First-principles data

formula & system & functional & remark & result \\
\hline
single gas-phase pair of neutral Mo and Re atoms & lowest electronic state found, interaction energy divided by the bare nuclear Coulomb repulsion & scalar-relativistic r2SCAN & not checked against measurements; lacks spin-orbit coupling, which matters here & screening function at r = 1.1 Å 0.00317; screening function at r = 1.2 Å 0.00204; screening function at r = 1.3 Å 0.00126; screening function at r = 1.4 Å 0.000737; screening function at r = 1.5 Å 0.000389; screening function at r = 1.6 Å 0.000164 \\
an isolated pair of neutral Ca and Ir atoms & lowest electronic state found, the interaction energy over the bare nuclei's repulsion & scalar-relativistic r2SCAN & not checked against measurements & screening function at r = 0.7 Å 0.0207; screening function at r = 0.8 Å 0.0138; screening function at r = 0.9 Å 0.00922 \\
single gas-phase pair of neutral Pd and Au atoms & lowest electronic state found, interaction energy divided by the bare nuclear Coulomb repulsion & scalar-relativistic r2SCAN & not checked against measurements & screening function at r = 0.4 Å 0.0620; screening function at r = 0.45 Å 0.0485; screening function at r = 0.5 Å 0.0385; screening function at r = 0.6 Å 0.0254; screening function at r = 0.7 Å 0.0170; screening function at r = 0.8 Å 0.0114 \\
single gas-phase pair of neutral Ar and Pd atoms & lowest electronic state found, interaction energy divided by the bare nuclear Coulomb repulsion & scalar-relativistic r2SCAN & not checked against measurements & screening function at r = 0.25 Å 0.184; screening function at r = 0.3 Å 0.147; screening function at r = 0.35 Å 0.118; screening function at r = 0.4 Å 0.0937; screening function at r = 0.45 Å 0.0758; screening function at r = 0.5 Å 0.0622 \\
an isolated pair of neutral Ti and Pb atoms & lowest electronic state found, the interaction energy over the bare nuclei's repulsion & scalar-relativistic r2SCAN & not checked against measurements & screening function at r = 0.3 Å 0.117; screening function at r = 0.35 Å 0.0912; screening function at r = 0.4 Å 0.0714; screening function at r = 0.45 Å 0.0568; screening function at r = 0.5 Å 0.0460; screening function at r = 0.6 Å 0.0309 \\
single gas-phase pair of neutral Li and Al atoms & lowest electronic state found, interaction energy divided by the bare nuclear Coulomb repulsion & scalar-relativistic r2SCAN & not checked against measurements & screening function at r = 0.25 Å 0.286; screening function at r = 0.3 Å 0.244; screening function at r = 0.35 Å 0.213; screening function at r = 0.4 Å 0.185; screening function at r = 0.45 Å 0.158; screening function at r = 0.5 Å 0.134 \\
single gas-phase pair of neutral Zn and Ge atoms & lowest electronic state found, interaction energy divided by the bare nuclear Coulomb repulsion & scalar-relativistic r2SCAN & not checked against measurements & screening function at r = 1.2 Å 0.00336; screening function at r = 1.3 Å 0.00230; screening function at r = 1.4 Å 0.00156; screening function at r = 1.5 Å 0.00103; screening function at r = 1.6 Å 0.000658; screening function at r = 1.8 Å 0.000194 \\
single gas-phase pair of neutral O and K atoms & lowest electronic state found, interaction energy divided by the bare nuclear Coulomb repulsion & scalar-relativistic r2SCAN & not checked against measurements & screening function at r = 0.8 Å 0.0271; screening function at r = 0.9 Å 0.0174; screening function at r = 1 Å 0.0113; screening function at r = 1.1 Å 0.00737; screening function at r = 1.2 Å 0.00485; screening function at r = 1.3 Å 0.00309 \\
single gas-phase pair of neutral Kr and Au atoms & lowest electronic state found, interaction energy divided by the bare nuclear Coulomb repulsion & scalar-relativistic r2SCAN & not checked against measurements & screening function at r = 0.8 Å 0.0123; screening function at r = 0.9 Å 0.00848; screening function at r = 1 Å 0.00586; screening function at r = 1.1 Å 0.00407; screening function at r = 1.2 Å 0.00285; screening function at r = 1.3 Å 0.00201 \\
single gas-phase pair of neutral Tc and Au atoms & lowest electronic state found, interaction energy divided by the bare nuclear Coulomb repulsion & scalar-relativistic r2SCAN & not checked against measurements; r2SCAN's free Tc atom has a configuration that isn't the lowest in CCSD(T) & screening function at r = 1.8 Å 0.000190; screening function at r = 2 Å 3.71e-06; screening function at r = 2.2 Å -9.21e-05 \\
single gas-phase pair of neutral Ne and Sc atoms & lowest electronic state found, interaction energy divided by the bare nuclear Coulomb repulsion & scalar-relativistic r2SCAN & not checked against measurements & screening function at r = 2.6 Å 0.000141; screening function at r = 2.8 Å 0.000101; screening function at r = 3 Å 6.99e-05; screening function at r = 3.25 Å 4.12e-05 \\
single gas-phase pair of neutral Ni and Sb atoms & lowest electronic state found, interaction energy divided by the bare nuclear Coulomb repulsion & scalar-relativistic r2SCAN & not checked against measurements & screening function at r = 0.3 Å 0.129; screening function at r = 0.35 Å 0.101; screening function at r = 0.4 Å 0.0810; screening function at r = 0.45 Å 0.0655; screening function at r = 0.5 Å 0.0520; screening function at r = 0.6 Å 0.0332 \\
single gas-phase pair of neutral Li and Mn atoms & lowest electronic state found, interaction energy divided by the bare nuclear Coulomb repulsion & scalar-relativistic r2SCAN & not checked against measurements & screening function at r = 0.3 Å 0.196; screening function at r = 0.35 Å 0.155; screening function at r = 0.4 Å 0.125; screening function at r = 0.45 Å 0.102; screening function at r = 0.5 Å 0.0847; screening function at r = 0.6 Å 0.0601 \\
single gas-phase pair of neutral Mn and Zr atoms & lowest electronic state found, interaction energy divided by the bare nuclear Coulomb repulsion & scalar-relativistic r2SCAN & not checked against measurements & screening function at r = 0.6 Å 0.0385; screening function at r = 0.7 Å 0.0256; screening function at r = 0.8 Å 0.0163 \\
single gas-phase pair of neutral Mo and W atoms & lowest electronic state found, interaction energy divided by the bare nuclear Coulomb repulsion & scalar-relativistic r2SCAN & not checked against measurements; lacks spin-orbit coupling, which matters here & screening function at r = 1.1 Å 0.00313; screening function at r = 1.2 Å 0.00200; screening function at r = 1.3 Å 0.00123; screening function at r = 1.4 Å 0.000709; screening function at r = 1.5 Å 0.000359; screening function at r = 1.6 Å 0.000133 \\
an isolated pair of neutral P and Ge atoms & lowest electronic state found, the interaction energy over the bare nuclei's repulsion & scalar-relativistic r2SCAN & not checked against measurements & screening function at r = 0.2 Å 0.263; screening function at r = 0.25 Å 0.205; screening function at r = 0.3 Å 0.160; screening function at r = 0.35 Å 0.126; screening function at r = 0.4 Å 0.101; screening function at r = 0.45 Å 0.0827 \\